Simulation summary

Li3Ta2NbCo3Al3 (Imm2) / r²SCAN (remark: doubtful) / reciprocal of the direction-averaged inverse hole effective mass: 0.436 m_e
In<sub>4</sub>Al<sub>5</sub>GaAs<sub>8</sub>Bi<sub>2</sub> (C2) / HSE06 (remark: doubtful: it includes the strain energy of another functional's geometry) / excess enthalpy over a mechanical mixture of I-4m2 In<sub>2</sub>Al<sub>3</sub>As<sub>4</sub>Bi and I-4m2 In<sub>2</sub>Ga<sub>3</sub>As<sub>4</sub>Bi: -2.017 meV/atom
(10-11) CaTiO<sub>3</sub> surface (R-3), 8.7 Å slab / HSE06 / surface energy σ: 0.96 J/m2
(010) Pt<sub>7</sub>Cu<sub>4</sub> surface (P-1), 4.6 Å slab / MEAM (force field) / surface energy σ: 1.86 J/m2
Eu<sub>2</sub>CoRu<sub>3</sub>Si<sub>4</sub> (C222) / SevenNet-l3i5 (machine-learned potential) / cell volume per atom: 17.2 Å^3/atom
InGa<sub>3</sub>Se<sub>4</sub> (Cm), two-dimensional (2D) nanosheet, 2 ML / r2SCAN+D4 / calculated electronic band gap: 1.80 eV
(100) In<sub>3</sub>Ga<sub>2</sub>P<sub>5</sub> surface (C2), 4.5 Å slab / r²SCAN / ionization energy: 4.50 eV
(10-10) La<sub>3</sub>Pt<sub>2</sub>In<sub>3</sub> surface (P-62m), 13.5 Å slab / r²SCAN / mean nearest-neighbour (NN) spacing: 2.983 Å / film thickness t from the outermost nuclear positions: 12.16 Å / smallest interatomic separation: 2.893 Å
Mg<sub>4</sub>HfZr<sub>3</sub>Cu<sub>3</sub>AgIn<sub>4</sub> (R3m) / r²SCAN / ΔH<sub>f</sub>: -0.12 eV per atom
Nb<sub>2</sub>FeB<sub>2</sub> (P4/mbm), neutral iron on the niobium site, relative to the pure elements, supercell of 30 atoms / r2SCAN+rVV10 / energy of formation: 2.07 eV
La<sub>2</sub>Pd<sub>3</sub>IrSn<sub>4</sub> (P-4m2) / PBEsol / a-axis length: 4.509 Å / lattice parameter c: 10.79 Å
ScCuS2 (P3m1) / r²SCAN / Hill shear modulus: 40.99 GPa / polycrystalline Young's modulus (Hill): 106.9 GPa / second-order elastic constant C<sub>11</sub>: 159.4 GPa / second-order elastic constant C<sub>12</sub>: 60.06 GPa / second-order elastic constant C<sub>13</sub>: 55.53 GPa / second-order elastic constant C<sub>33</sub>: 158.8 GPa
(100) AgAl surface (C2/m), 12.2 Å slab / EAM (force field) / surface energy σ: 0.99 J/m2
(10-10) NiPbF<sub>6</sub> surface (R-3), 6.0 Å slab / r²SCAN / mean nearest-neighbour (NN) spacing: 1.967 Å / film thickness t from the outermost nuclear positions: 7.566 Å / smallest interatomic separation: 1.874 Å
HCoOCl (P6<sub>3</sub>mc), iron incorporated on the cobalt sublattice, 25% Fe doping / PBEsol+DMFT / long-time d-shell moment in the paramagnet (maximum over sites): 3.871 Bohr magnetons / largest instantaneous d-shell magnetic moment: 3.887 Bohr magnetons
V3Se4 (C2/m), (010) surface, 5.0 Å film / SevenNet-l3i5 (machine-learned potential) (remark: not the ground state) / surface energy σ: 0.60 J/m2
PtZnCo<sub>7</sub> (Imm2) / r²SCAN (remark: doubtful: it includes the strain energy of another functional's geometry) / excess enthalpy over a mechanical mixture of I4/mmm PtZn<sub>8</sub> and I4/mmm PtCo<sub>8</sub>: 20.68 meV/atom
Ti<sub>2</sub>Ni (Fmmm) / PBEsol (remark: doubtful: it relaxed to a cell whose proportions differ from the given one's by over 8%) / average DOS within approximately ±0.4 eV of the Fermi level: 0.873 states/eV per atom
Sc<sub>3</sub>Rh<sub>4</sub>Cu (R-3m) / r2SCAN+SOC (remark: doubtful: it includes the strain energy of another functional's geometry) / ΔH<sub>f</sub>: -0.85 eV per atom
Sc2HfCu, (110) film, about 9 Å thick (on the ordered crystal's own axes), with Mn for the outermost Cu / r²SCAN / magnetic moment: 0.50 μB per atom
Cd<sub>3</sub>Sn<sub>4</sub>HgTe<sub>8</sub> (C2/m), indium incorporated on the tin sublattice (site 1 of 2), 1 out of 8 / r²SCAN / a-axis length: 15.11 Å / lattice parameter b: 8.824 Å / lattice parameter c: 7.636 Å / mean distance between the dopant and its 6 nearest neighbours: 3.075 Å / ΔV/V (per-atom volumes): -0.473 %
Sb2Te3, sheet / HSE06 / calculated maximum gap around the Fermi energy: 1.071 eV / calculated HOMO-LUMO gap: 1.071 eV
In<sub>8</sub>Al<sub>4</sub>P<sub>6</sub>Sb<sub>5</sub>As (Cm) / PBEsol / cell volume per atom: 27.4 Å^3/atom
(101) Ag<sub>2</sub>In<sub>2</sub>Sn surface (P4/mbm), 7.6 Å slab / MVS (remark: doubtful) / average DOS within approximately ±0.2 eV of the Fermi level: 0.320 states/eV per atom
Cd<sub>2</sub>ZnSSe<sub>2</sub> (Cmc2<sub>1</sub>), copper incorporated on the zinc sublattice, 1 out of 6 / r²SCAN / substitution energy: 1.91 eV
AgSbS<sub>2</sub> (P2/c) / SCAN (remark: doubtful: it includes the strain energy of another functional's geometry) / ΔH<sub>f</sub>: -0.20 eV per atom; vs experiment: AgSbS2 (phase not stated): formation enthalpy = -103 kJ/mol (298 K, EMF)
In2GaP2As (Pm) / r²SCAN / calculated maximum gap around the Fermi energy: 0.761 eV / calculated HOMO-LUMO gap: 0.761 eV
Mg3Ir2PtIn3 (P-62m), neutral Mg vacancy, 27-atom cell, from the pure elements / PET-OMAD-S (machine-learned potential) / energy of formation: 1.62 eV
(100) HfCo<sub>2</sub>B<sub>2</sub> surface (I4/mmm), 3.4 Å slab / LDA / average DOS within approximately ±0.2 eV of the Fermi level: 1.055 states/eV per atom
Sr<sub>2</sub>In (P31m), neutral vacancy on the indium sublattice (9-fold site), in the strontium-rich limit, using a cell of 27 atoms / MS-B86bl (remark: doubtful: it includes the strain energy of another functional's geometry) / energy of formation: 0.23 eV
UNCl (P4/nmm), selenium incorporated on the chlorine sublattice, 25% Se doping / PBEsol / a-axis length: 3.805 Å / lattice parameter c: 6.923 Å / mean distance between the dopant and its 13 nearest neighbours: 3.163 Å / ΔV/V (per-atom volumes): -1.194 %
Ag2Cr2SnS6 (C2/m), (010) surface, 10.7 Å film / HSE06 / calculated electronic band gap: 1.99 eV